alpha-SrGeO3 / r²SCAN / E_f -2.51 eV per atom
Na2InAlS4 (space group I-4) / r2SCAN+rVV10 / average volume per atom 23.9 Å^3/atom
Hf2Al3C4 (space group P63/mmc) / r²SCAN / magnetization M 0.00 μB/atom
Sc2GeO2 (space group I4/mmm) / r2SCAN+rVV10, harmonic / r2SCAN frequency of the lowest optical mode at Γ (negative values denote imaginary frequencies) 68 1/cm / highest Γ-point phonon frequency without LO-TO splitting (r2SCAN) 651 1/cm / r2SCAN minimum phonon frequency ω_min over cell-doubling modes (< 0 if imaginary) -91 1/cm / frequency of the most unstable phonon mode from r2SCAN (negative, or 0 if all modes are stable) -91 1/cm / highest lattice vibrational frequency from the r2SCAN meta-GGA 721 1/cm
Zr8O7Se8S (space group R3) / r2SCANh / E_f -2.51 eV per atom
Li2La3Al9 (space group Immm) / r²SCAN / E_f -0.41 eV per atom
Tm4S3 (space group R-3m) / r²SCAN / E_f -1.88 eV per atom
CaLaCrMoO6 (space group Pc) / r2SCAN+U (remark: without LO-TO splitting) / highest Γ-point phonon frequency 755 1/cm
Ga2MoO6 (space group P42/mnm) / r2SCAN+rVV10 / E_f -2.07 eV per atom
olivine-type Cd2GeO4 (space group Pnma) / a fit to the RPA's screening (on r2SCAN's bands) / screening parameter 1.38 Å⁻¹
Lu15BiO16Se8 (space group Cm) / r2SCANh / computed electronic band gap Eg with SOC included 2.65 eV / mass density 9.42 g/cm^3 / E_compound − E_competing phases 39 meV/atom
RbKCl2 (space group R-3m) / r²SCAN / mass density 2.42 g/cm^3 / E_compound − E_competing phases 3 meV/atom / cohesive energy 3.28 eV per atom; vs measured: K0.5Rb0.5Cl (alloy, rock salt, Fm-3m): density = 2.434 g/cm³ (300 K, X-ray density)
MgInGaS4 (space group P4122) / r²SCAN / E_f -1.03 eV per atom
Ti4RuAg (space group P4/mmm) / r²SCAN / average volume per atom 16.2 Å^3/atom
Mn4FeAl5 (space group P4/mmm), (103) surface / r²SCAN / WF 4.35 eV
Sr4Ti3IrO12 (space group P4/m) / HSE06 / magnetization M 0.00 μB/atom
NbZn5 (space group Cmmm) / r²SCAN / E_f -0.10 eV per atom
BiInSe3 (space group P-3m1), without spin polarization / rev-vdW-DF2 / computed direct band gap 0.42 eV
Ti4Hg2N (space group Fd-3m), without spin polarization / r2SCAN+rVV10 / mass density 9.31 g/cm^3 / cohesive energy 4.27 eV per atom / DOS at EF 0.666 per eV per atom
Ca2NdNbO6 (space group Pc) / r²SCAN / mass density 5.12 g/cm^3 / E_compound − E_competing phases -4 meV/atom
CeRu2B2 (space group Fddd) / r²SCAN / maximum atomic magnetic moment μ_max 0.65 Bohr magnetons / saturation magnetic polarisation Js 0.00 T / magnitude of the spin polarization at the Fermi level 0.00 % / energy by which FM order is favored over the best competing order -12 meV per magnetic atom
Zn15PtO16 (space group Cm), without spin polarization / r2SCANh / computed E_gap 0.46 eV
Sc3ZnO(100) slab (space group Pm-3m) / r²SCAN / surface energy 1.38 J m-2
Mg15MoSi16O48 (space group Cm) / HSE06 / computed E_gap 2.84 eV